Calculated properties

Calculations on the (100) surface of AlAsGaN (#31) (film 6.9 angstroms in thickness) with r2SCAN yield an avg. NN distance r_NN of 2.008 Å, a film thickness t from the outermost nuclear positions of 6.412 Å and a minimum interatomic distance of 1.805 Å.
With PBEsol, we obtain for a thin film exposing the (100) face of GaMnPd2 (~8 Å slab cut parallel to {110} of the tetragonal parent structure, with In occupying the outermost Ga sites) an avg. NN distance r_NN of 2.642 Å, a geometric thickness (center to center of the outermost atoms) of 6.603 Å and a nearest-neighbour distance from a substitution site to the rest of the slab of 2.733 Å.
With HSE06+D3, we obtain for an isolated sheet of Se10SnZr4 (#12) (thickness 1 layer) an avg. NN distance r_NN of 2.664 Å, a geometric thickness (center to center of the outermost atoms) of 3.501 Å, an a-axis lattice constant of 3.786 Å and a unit cell dimension b of 32.92 Å.
Calculations on the (10-10) surface of Al3Sc3Si2Zn (#189) (film 17.4 angstroms in thickness) with r2SCAN yield an avg. NN distance r_NN of 2.616 Å, a film thickness t from the outermost nuclear positions of 16.15 Å and a minimum interatomic distance of 2.545 Å.
With r2SCAN, we obtain for the (11-20) surface of Ru4Ti3Zn (#166) (film 6.4 angstroms in thickness) an avg. NN distance r_NN of 2.548 Å, a film thickness t from the outermost nuclear positions of 4.534 Å and a minimum interatomic distance of 2.479 Å.
With r2SCAN+D3(BJ), we obtain for an isolated sheet of Hf2Se10V2Zr (#12) (layer count 2) an avg. NN distance r_NN of 2.581 Å, a geometric thickness (center to center of the outermost atoms) of 9.401 Å and an average layer-to-layer distance of 6.171 Å.
Calculations on the (010) surface of BaCs2I4 (#12) (film 5.1 angstroms in thickness) with r2SCAN yield an avg. NN distance r_NN of 3.469 Å, a film thickness t from the outermost nuclear positions of 5.181 Å and a minimum interatomic distance of 3.317 Å.
Calculations on the (100) surface of CeCo2Ge2 (#139) (film 8.0 angstroms in thickness) with PBEsol yield an avg. NN distance r_NN of 2.388 Å, a film thickness t from the outermost nuclear positions of 6.431 Å and a minimum interatomic distance of 2.257 Å.